We ran HSE06 on interstitial Ga near the interface of amorphous Al2O3 on amorphous InGa3Zn2O8 (1.3 Å into the amorphous InGa3Zn2O8 from interface 1, bonded to 4 O at charge +3, bonded to 1 Ga + 3 O at charge +1) (remark: one site in one model; a metastable level; includes a wider rearrangement of the stack; the defect moves or rebonds away from this site; not converged with the cell's size; an unsure charge correction; this method missed its lab check; includes rebonding) and found that its vertical level above valence band of amorphous InGa3Zn2O8 (charge +1 to +2) is 0.42 eV, its relaxation energy after the vertical transition (charge +1 to +2) is 1.92 eV and its mass-weighted displacement ΔQ between the charge states (+2/+1) is 15.1 amu^½ Å.

We ran HSE06 on interstitial-type O defect near the boundary of non-crystalline HfO₂ on non-crystalline InGa₃Zn₂O₈ (6.3 Å into the amorphous InGa3Zn2O8 from interface 1, bonded to 1 Ga + 1 O at charge +1, bonded to 1 Ga + 1 In + 2 Zn at charge -2) (remark: one site in one model; a metastable level; includes a wider rearrangement of the stack; the defect moves or rebonds away from this site; not converged with the cell's size; its depth differs with its charge; this method missed its lab check; includes rebonding) and found that its vertical level above valence band of amorphous InGa3Zn2O8 (charge -1 to -2) is 3.18 eV, its relaxation energy after the vertical transition (charge -1 to -2) is 1.77 eV and its mass-weighted displacement ΔQ between the charge states (-1/-2) is 12.6 amu^½ Å.